Na7Ag5Sb4O16 (space group P2) / HSE / density 5.655 g cm⁻³ / average distance from each atom to its closest neighbor 2.103 Å / cell length a 6.855 Å / lattice parameter b 7.020 Å / cell parameter along the c axis 8.806 Å / lattice parameter β (conventional cell) 90.05 deg
cubic ZrCu2Ga (space group No. 225), Si-for-Ga substitution, on 1 of 8 sublattice sites / HSE / average DOS within approximately ±0.4 eV of the Fermi level 0.253 states/eV per atom
TiMo5Al2 (space group P-4m2), Cd substituting for Al, 1 in 8 / HSE / average DOS within approximately ±0.4 eV of the Fermi level 0.459 states/eV per atom
NbW, (111) surface slab, thickness t ≈ 7 Å / DFT-LDA / work function φ 3.7 eV
Sc3TiIr4 (space group P4/mmm), (110) surface, 8.7 Å film / r²SCAN / average distance from each atom to its closest neighbor 2.666 Å / slab thickness between the outermost nuclei 6.948 Å / shortest interatomic contact 2.505 Å
hexagonal La2RuIr3 (space group No. 194), In-for-Ir substitution, 5.56% In-doped / r²SCAN / cell length a 5.470 Å / cell parameter along the c axis 8.933 Å / doped-site bond distance d_avg, averaged over the 6 nearest neighbours 2.776 Å / ΔV_atom/V_atom 1.194 %
orthorhombic zinc metavanadate (ZnV2O6) (space group No. 38) / PBEsol+U / average electron effective mass 1.68 mₑ
YScNb3C4 (space group Cm) / PET-OMAD-S (machine-learned potential) / S-wave velocity of the polycrystalline material 4.159 km/s / ΘD (elastic) 579.6 K
La2AlSi (space group P21/m), (110) surface, 10.0 Å film / DFT-LDA / average DOS within approximately ±0.2 eV of the Fermi level 0.791 states/eV per atom
rhombohedral BaPtZnIn (space group No. 160) / MACE-MPA-0 (machine-learned potential) / frequency of the lowest Γ-point optical mode (negative values denote imaginary frequencies) 60.41 cm-1
tetragonal Ga3Al2N2P3 (100) surface (space group No. 119), 5.4 Å thick / GGA-PBEsol / E_vac − E_CBM 4.8 eV
cubic LaAg5 (space group No. 216), neutral La-on-Ag antisite (16-fold site), supercell size: 24 atoms, chemical potential limit: La-rich / DFT-LDA (remark: doubtful: it includes the strain energy of another functional's geometry) / defect formation enthalpy ΔHf -0.1 eV
tetragonal YRhAl5 (space group No. 123), neutral Rh vacancy, vs. pure elements, 56 atoms/cell / r2SCAN+rVV10+SOC (remark: doubtful) / defect formation enthalpy ΔHf 4.1 eV
tetragonal TaNi6In (space group No. 123), neutral In-on-Ta antisite, vs. pure elements, 32 atoms/cell / HSE (remark: doubtful: it includes the strain energy of another functional's geometry) / defect formation enthalpy ΔHf 1.4 eV
tetragonal dizirconium silicide (Zr2Si) (space group No. 140), Na-for-Si substitution, on 1 of 8 sublattice sites / WC / average DOS within approximately ±0.4 eV of the Fermi level 0.693 states/eV per atom
ScCu5Sn2 (space group P4/mmm) / HSE / average DOS within approximately ±0.4 eV of the Fermi level 0.246 states/eV per atom
WMo2Se4Te2, S-for-Se substitution (site 2 of 4) in a sheet, on 1 of 12 sublattice sites / HSE (remark: doubtful) / valence band maximum below the vacuum level 5.8 eV
monoclinic InAl3B4As8 (space group No. 8) / HSE / average DOS within approximately ±0.4 eV of the Fermi level 0.038 states/eV per atom
cubic Na6TeSeH2 (space group No. 225) / GGA-PBEsol / bulk modulus B 27 GPa
alpha-tantalum hemicarbide, Sn-for-Ta substitution, on 1 of 18 sublattice sites / r²SCAN / substitution energy E_sub 3.6 eV
monoclinic RbNa4I5 (space group No. 12), neutral I vacancy (next to 4 Na and 2 Rb), vs. pure elements, 30 atoms/cell / r²SCAN / defect formation enthalpy ΔHf 4.0 eV
L10 AuCu, Co-for-Cu substitution, on 1 of 16 sublattice sites / mBEEF (remark: doubtful: it includes the strain energy of another functional's geometry) / substitution energy E_sub 0.2 eV
tetragonal ScFeC2 (100) surface (space group No. 129), 5.0 Å thick / r²SCAN / average DOS within approximately ±0.2 eV of the Fermi level 0.410 states/eV per atom / electron spin polarization in an energy window around EF -18.42 % / largest on-site spin moment 2.877 μ_B
rhombohedral SrPtO3 (11-20) surface (space group No. 148), 11.1 Å thick / r²SCAN / surface energy γ 1.1 J/m²
BaRuIrGe2 (space group I-4m2) / v2-sregTM / average DOS within approximately ±0.4 eV of the Fermi level 0.405 states/eV per atom
monoclinic Ta2Ni5 (space group No. 15), neutral Ni vacancy (11-fold site), 28-site supercell / HISS / average DOS within approximately ±0.4 eV of the Fermi level 0.537 states/eV per atom
cubic Mg3HgTe4 (space group No. 215), Ga-for-Hg substitution, on 1 of 4 sublattice sites / SevenNet-0 (machine-learned potential) / substitution energy E_sub -0.2 eV
rhombohedral Mo3Co3Al2 (10-10) surface (space group No. 155), 6.0 Å thick / GGA-PBEsol / average DOS within approximately ±0.2 eV of the Fermi level 1.159 states/eV per atom
Cu2CdSiS2Se2 (space group C2), Sb substituting for Cd, 1 in 4 / GGA-PBEsol (remark: doubtful) / substitution energy E_sub 2.1 eV
TiCo2P2 (space group P-3m1), (11-20) surface, 5.4 Å film / DFT-LDA / theoretical Eg 0.0 eV
monoclinic Zr3Pd3PtAs4 (space group No. 8) / HSE / mixing energy relative to Zr3Pt4As4 and Zr3Pd4As4 in the I-42m structure -0.243 meV atom⁻¹
monoclinic MoReS4 (space group No. 12) / GAM / theoretical Eg 0.0 eV